Simulation summary

Formula  Symmetry  Case  Theory  Remark  Heat of formation [eV per atom]
orthorhombic Mn3FePdNi5 intermetallic  Pmm2  -  LDA  doubtful: it includes the strain energy of another functional's geometry  0.1
monoclinic BiSb3SeTe5  Cm  ultrathin sheet, 1L  rev-vdW-DF2  -  -0.1